Calculated properties

- Al2O3 on (110) In0.5Ga0.5As, As atom (bonded to 1 Si at 2.42 Å, 1 Ga at 2.48 Å and 1 In at 2.67 Å; bonded to the added Si; 0.5 Å into the In0.5Ga0.5As from the interface) at a Ga dangling bond (backed by three As) with Si in place of the Ga (charge +1; spin moment 1 μB; 1.0 Å into the In0.5Ga0.5As from the interface) in a stack: PBEsol ΔSCF on HSE06 geometries (remark: atoms' shifts narrowly missed their lab check; one small model of the interface; the alloy is an ordered stand-in) initial-state part of the As 3d shift (relative to the same atom without the defect) 0.57 eV, final-state (screening) part of the As 3d shift (relative to the same atom without the defect) -0.07 eV
- neutral complex [Sn(NO3)(OH)(H2O)] in water, roughly pyramidal, with the ion at the apex, singlet, ligand bound by 2 O; ligand, in any protonation state: nitrate: ωB97M-V/SMD//B3LYP-D4 with no outer waters HOMO energy -9.699 eV, LUMO energy (may be a diffuse state) 0.463 eV, continuum solvation energy -107.3 kJ/mol, dipole moment 12.07 D
- (110)-oriented silicon with hydrogen surface termination outside the reaction site, band of the Si-H stretch of SiH bonded to three Si (mixed with the Ge-H stretch of GeH3 bonded to Si; 3 modes per cell) at the reacting site after the step Ge2H6(g) → GeH3* + GeH3* (at two bonded surface atoms (bare Si and bare Ge)), cell area 1.3 nm²: DFT-PBEsol (remark: not checked against measurements; the product may have lower forms) infrared intensity (per cell, field normal to the surface) 7.6 km/mol
- amorphous In-Zn oxide (In:Zn = 2:1), O atom (neighbours In at 2.10 Å (which has 3 O), In at 2.10 Å (5 O), In at 2.24 Å (6 O); 2.3 Å from the defect) at an O vacancy (charge 0; the missing O was bonded to 4 In; nearest metals In at 1.4 Å, In at 2.0 Å, In at 2.4 Å, In at 2.8 Å and Zn at 3.7 Å): HSE06 ΔSCF on r2SCAN geometries (remark: not checked against measurements; a learned potential made the glass) core-level O 1s binding-energy shift (relative to its element's mean in the defect-free film) -0.17 eV
- intermediate 1 in the cleavage of the Si-Si bond of Si(SiH3)F2-SiH3, a cluster model of silicon, by HF2⁻ in water, 2 further explicit waters, etchant at 1 mol/L, associative path; at this point: adduct: B3LYP-D4/C-PCM Si-Si distance (bond to the leaving group) 2.354 Å
- (101) surface of α-cristobalite SiO2 with 4.9 Q³ silanols/nm², band of the rock of CH3 bonded to Si (the highest in wavenumber of 3 such; 3 modes per cell) at the reacting site before the step O-SiMe3* + BCl3 → O-BCl2* + SiMe3Cl (earlier: SiMe3(NMe2) binds at O-H and loses NMe2 as HNMe2), cell area 1.6 nm²: DFT-PBEsol (remark: not checked against measurements) infrared intensity (per cell, field normal to the surface) 32 km/mol
- Pt2Si (platinum silicide) (I4/mmm), free-standing (001) slab, 1.29 nm thick,, 9-layer slab, Si-terminated on both sides: RPBE on rescaled r2SCAN geometries (remark: this method missed its lab check on elements' work functions) work function 4.84 eV
- WC (tungsten carbide) (P-6m2), Fe atom occupying a W lattice site (FeW), chemical-potential range limited by precipitation of the pure elements or by vacancies forming spontaneously, without other compounds as competing phases: optB86b-vdW on r2SCAN geometries (remark: not checked against measurements) solution energy (W-rich, Fe from bulk Fe) 1.95 eV, solution energy (C-rich, Fe from bulk Fe) 1.46 eV
- zinc-blende InP, Be–Sn complex (BeIn–SnIn), defect charge of 0: DFT-r2SCAN (remark: such values missed their lab check, which had only other elements; one k-point can split like atoms by about 0.3 eV) initial-state P 2p binding-energy shift from the perfect crystal (one atom 1.3 Å from the defect's centre) 0.26 eV, initial-state P 2p binding-energy shift from the perfect crystal (mean over 2 atoms 3.0 Å from the defect's centre) -0.19 eV, initial-state P 2p binding-energy shift from the perfect crystal (mean over 2 atoms 3.3 Å from the defect's centre) 0.34 eV, initial-state In 3d binding-energy shift from the perfect crystal (mean over 4 atoms 3.5 Å from the defect's centre) 0.06 eV, initial-state P 2p binding-energy shift from the perfect crystal (one atom 4.1 Å from the defect's centre) -0.19 eV, initial-state P 2p binding-energy shift from the perfect crystal (one atom 4.4 Å from the defect's centre) 0.42 eV
- alpha-quartz GeO2 (P3121), Mg atom occupying a Ge lattice site (MgGe), charge +1, spin 3/2, about C2 symmetry, nucleus: O with 2 Ge at 1.73 to 1.75 Å, 2.68 Å from the atom with the most spin, mean of 2 alike: r2SCAN on HSE06 geometries (remark: a lower, rearranged state exists; the ground state is unsure; in a test radical the isotropic part was over 25% off the all-electron value) isotropic ¹⁷O hyperfine coupling a -2.51 MHz, axial ¹⁷O hyperfine coupling b (A∥ = a + 2b) -4.34 MHz
- bixbyite In2O3 (Ia-3), Te on O's site, net spin 0 μB at charge +4 and 1 μB at charge +3: DFT-r2SCAN (remark: it has rearranged away from the named sites; one charge is never the lowest (negative U); this method missed its lab check) transition level above valence band (+4/+3) 1.16 eV, transition level below conduction band (+4/+3) 0.51 eV
- amorphous InGaZnO4 with 6.9 OH groups/nm², surface O atom (bonded to Ga and In, and to Ga of the adsorbate; 0.4 Å below the adsorbate-free surface's top heavy atom) beside the adsorbed product of the step O-GaEt2* + H2O → O-GaEt(OH)* + C2H6 (earlier: GaEt3 binds at O-H and loses Et as C2H6), θ = 0.86 nm⁻²: r2SCAN ΔSCF on r2SCAN+rVV10 geometries (remark: its lab check passed, but had no case like this; one small patch, and a learned potential made the glass; the surface is metastable, as it has a lower form; the product may have lower forms) core-level O 1s binding-energy shift (relative to the substrate's own line) 0.37 eV, initial-state part of the O 1s shift (relative to the substrate's own line) -0.09 eV, final-state (screening) part of the O 1s shift (relative to the substrate's own line) 0.46 eV
- cleavage of the Ga–N bond by HCl in water for the GaCl2(H2O)-NH2 cluster model of GaN, explicit solvation by 3 extra waters, 1 molar etchant in preassociated form, bond from metal to entering group formed first: LC-ωPBE-D3(BJ)/SMD//B3LYP-D4 (remark: this method missed its lab check; the metal has fewer neighbors than in many solids, so may react far more easily than its film; the metal may hold too few waters; ωB97M-V's barriers on metals are below measured ones) Gibbs energy barrier at 25 °C (largest rise from the reactants or any minimum reached first) 47.2 kJ/mol, log10 of the Eyring rate per bond in s⁻¹ (25 °C, 1 mol/L of preassociated etchant) 4.5
- reaction NiCp(NO)* → Ni(NO)* + (Cp)* on Ni/Si-terminated NiSi(111) precovered with 1.9 (Cp) per nm², surface cell area 1.54 nm²: harmonic transition-state theory on rev-vdW-DF2 (remark: this method missed its lab check on clean surfaces' barriers; the surface itself rearranges; only an estimate, as no saddle converged; may be too fast, as any rise to the separated fragments isn't counted) log10 of the forward rate constant in s⁻¹ (200 °C) -3.5, log10 of the forward rate constant in s⁻¹ (300 °C) -0.7, log10 of the forward rate constant in s⁻¹ (400 °C) 1.3, log10 of the reaction probability per collision from the gas (300 °C, if the layer doesn't block it) 0.0
- Al2SbAs (P-4m2), P atom occupying a Sb lattice site (PSb), atomically ordered alloy: r2SCAN+rVV10 Bader charge of the P atom (defect charge 0) -2.19 e
- dissociative attachment process e + CHF2CF2CHF2 → F + CHF2CFCHF2⁻ in the gas phase, parent molecule: 1,1,2,2,3,3-hexafluoropropane: CCSD(T)//ωB97X-D3(BJ) (remark: not checked against measurements) thermochemical threshold energy at 0 K 3.04 eV